Calculated properties

Within BEEF-vdW, MnRh2Ga [Fm-3m] (+1.5% uniaxial strain along [001], other dimensions held) is found to have a magnetization M of 1.06 μ_B/atom.

Within HSE06, Ti4CuHg3 [I4/mmm] is found to have a magnetization M of 0.58 μ_B/atom.

Ta2CrCo [Fm-3m] (on the lattice of Ta2CrRu) was studied in LDA, where its magnetization M equals 0.26 μ_B/atom.

Ni$_4$CuRh$_3$ [P4/mmm] (on the lattice of Rh3CuAl4) was studied in MS1, where its magnetization M equals 0.39 μ_B/atom.

CoFe$_2$ [I4/mmm] (at 16 GPa) was studied in r2SCAN, where its magnetization M equals 2.42 μ_B/atom.

Within HSE06, CrAuO$_2$ [Cmcm] is found to have a magnetization M of 0.00 μ_B/atom.

SnCoCa [P4/nmm] was studied in r2SCAN, where its magnetization M equals 0.55 μ_B/atom.

Within LDA, Ir$_3$Fe [P4/mmm] (+1.2% biaxial strain in the (110) plane) is found to have a magnetization M of 0.00 μ_B/atom.

Co$_3$TiB [Pm-3m] (on the lattice of ZrCo3B) was studied in r²SCAN+SOC (remark: doubtful), where its magnetization M equals 0.59 μ_B/atom.

Within mBEEF, Mn$_4$TiSc [F-43m] (-2% biaxial strain in the (111) plane) (remark: doubtful) is found to have a magnetization M of 0.49 μ_B/atom.

Within r²SCAN+rVV10, Ga$_2$CoNb [P4/mmm] is found to have a magnetization M of 0.15 μ_B/atom.

Ca3ZnV2O8 [R-3m] was studied in r2SCAN, where its magnetization M equals 0.14 μ_B/atom.

Mn$_2$SnS$_6$ [P-3m1] (on the lattice of TiMn2S6) was studied in r2SCAN, where its magnetization M equals 0.67 μ_B/atom.

Within PBEsol, Co$_3$ZrSc$_2$ [P4/mmm] is found to have a magnetization M of 0.19 μ_B/atom.

GaMn [P2$_1$3] (on the lattice of MnSi) was studied in HISS, where its magnetization M equals 1.74 μ_B/atom.

Within LDA, SnNiF$_6$ [R-3] (-3% uniaxial strain along [0001]) is found to have a magnetization M of 0.25 μ_B/atom.